DFT results

Formula, Symmetry, System, Theory, Remark, Result, experiment
Lu2C, "P-3m1, No. 164", on the lattice of Sc2C, r²SCAN, -, density of states N(E) averaged over approximately EF ± 0.2 eV 0.604 states/eV per atom; average Fermi velocity 2.362 10⁵ m/s; stiffness matrix element C11 217.2 GPa; stiffness matrix element C12 89.47 GPa; stiffness matrix element C13 37.36 GPa; stiffness matrix element C33 227.6 GPa, -
UBi2O6, "P-3m1, No. 164", +1% biaxial strain in the (0001) plane, PBEsol+SOC, -, mh* (harmonic average over directions) 1.560 m₀; total energy per atom referenced to zero strain 2.044 meV per atom; average in-plane stress (tensile positive) 2.357 GPa, -
Ca4AgTiN2, "Amm2, No. 38", on the lattice of Ca4AgSnN2, GGA-PBEsol, -, density of states N(E) averaged over approximately EF ± 0.2 eV 0.533 states/eV per atom; spin polarisation in the vicinity of the Fermi level 39.95 %; maximum local spin moment 1.667 Bohr magnetons, -
TaIrO4, "Pmn21, No. 31", -, r²SCAN, -, atomic volume 11.4 Å^3/atom, -
Ir5Si3, Cmmm, -, r²SCAN, -, density of states N(E) averaged over approximately EF ± 0.2 eV 0.270 states/eV per atom, -
LaMnNP, "P4/nmm, No. 129", spins alternating (110) planes, r²SCAN, -, net magnetization 0.00 Bohr magnetons per atom, -
Hf3Rh5, Pbam, -, r²SCAN, -, bulk modulus 209 GPa, -
TaRuP, "Pnma, No. 62", -, MS-PBEl, -, computed energy gap 0.00 eV, -
Nb3MoAl2B2, "P3m1, No. 156", -, HSE, -, density of states N(E) averaged over approximately EF ± 0.2 eV 0.309 states/eV per atom, -
C6H11Cl3O2, "P21/c, No. 14", at 2 GPa, r2SCAN+D4, -, computed energy gap 5.78 eV, -
Sc4AgGa2In, "R-3m, No. 166", at 4 GPa, GGA-PBEsol, -, atomic volume 18.6 Å^3/atom, -
GdCu2O4, "I41/a, No. 88", -, MACE-MPA-0 (machine-learned potential), -, frequency of the lowest Γ-point optical mode (negative values denote imaginary frequencies) 127.1 cm^-1, -
ScIn2BN4, "R3m, No. 160", -, GGA-PBEsol, -, CBM effective mass 0.13 m₀, -
Ta2Au, "C2/m, No. 12", -, r²SCAN, -, mean radius of the first coordination shell around the tantalum site 2.961 Å, -
Zr2MnIr2RuAl2, "P-4m2, No. 115", -, MACE-MPA-0 (machine-learned potential), -, stiffness matrix element C44 102.2 GPa; Poisson's ratio (Hill) 0.315; longitudinal acoustic velocity (polycrystalline average) 5.293 km s⁻¹; polycrystalline shear wave velocity 2.751 km s⁻¹; Debye temperature derived from elastic moduli 365.9 K, -
MgNbOsAl, F-43m, -, LDA, -, Poisson's ratio (Hill) 0.309; longitudinal acoustic velocity (polycrystalline average) 5.702 km s⁻¹; polycrystalline shear wave velocity 2.999 km s⁻¹; Debye temperature derived from elastic moduli 404.9 K, -
ScB4As5, "I-4, No. 82", -, r²SCAN, doubtful, CBM effective mass 0.64 m₀, -
C4H12I4N2, "P-1, No. 2", -, r²SCAN, -, "frequency of the lowest Γ-point optical mode (negative values denote imaginary frequencies) 35.17 cm^-1; orientationally averaged electronic relative permittivity εr,∞ 4.012; long-wavelength index of refraction (isotropic average) 2.003", -
CuOF, Pna21, -, r2SCAN+D3(BJ), -, density ρ 5.063 g/cm³; mean nearest-neighbour (NN) spacing 1.847 Å; lattice constant a 10.54 Å; b lattice parameter 6.923 Å; unit cell dimension c 7.088 Å; mean radius of the first coordination shell around the fluorine site 1.907 Å, -
HfFe6Ge6, "P6/mmm, No. 191", -1.6% biaxial strain in the (10-10) plane, AM05, -, net magnetization 0.55 Bohr magnetons per atom, -
Ge6Se5Te, "C2/m, No. 12", +1% uniaxial strain along [010], r²SCAN, -, longest center-to-vertex distance in the Ge coordination polyhedron 3.167 Å; average strain perpendicular to the loading direction -0.338 %, -
Cu3SbTe4, "Fmm2, No. 42", I-42m order, GGA-PBEsol, -, lattice constant a 8.513 Å; b lattice parameter 8.536 Å; unit cell dimension c 11.99 Å; density ρ 6.274 g/cm³; mean nearest-neighbour (NN) spacing 2.573 Å, -
H-phase Ti2AlN, -, "+1.6% uniaxial strain along [0001], other dimensions held", r²SCAN, -, mean nearest-neighbour (NN) spacing 2.279 Å; shortest Ti–X distance (X in the first shell) 2.087 Å; longest center-to-vertex distance in the Ti coordination polyhedron 2.087 Å, -
palmierite-type strontium orthovanadate, -, "+1.5% uniaxial strain along [1-100], other dimensions held", MS0, -, computed energy gap 4.12 eV, "unstrained Sr3V2O8 (rhombohedral, R-3m): optical gap = 3.85 eV (fundamental absorption boundary, optical absorption)"